Computed values

amorphous SiO2 with a surface OH density of 4.1 nm⁻², band of the skeletal bend at N bonded to two C and Hf (mixed with the skeletal bend at Hf bonded to N and three O; one mode per cell) at the reacting site after the step (O)2Hf(NEtMe)2* + H2O → (O)2Hf(NEtMe)(OH)* + HNEtMe (earlier: Hf(NEtMe)4 binds at O-H and loses NEtMe as HNEtMe, then the grafted group loses NEtMe as HNEtMe to another O-H), 1.5 nm² cell by r2SCAN+rVV10 (remark: one small patch, and a learned potential made the glass; the product may have lower forms) → relative contribution of the named vibration to the band 39 %